Calculated properties

## YBiCu₂Te₄ in P2/m
GGA-PBEsol results
median energy of the optical transitions: 2.731 eV

## Bi₃GaS₃Te₃ in Pm
r²SCAN+rVV10 results
median energy of the optical transitions: 3.095 eV

## ZnTe in P42/mnm, +1.5% shear strain between [110] and [001]
r²SCAN results
median energy of the optical transitions: 4.731 eV
energy relative to the unstrained cell: 0.360 meV/atom
shear stress: 0.282 GPa

## Na₃SF in Pm3̄m
GGA-PBEsol results
median energy of the optical transitions: 6.296 eV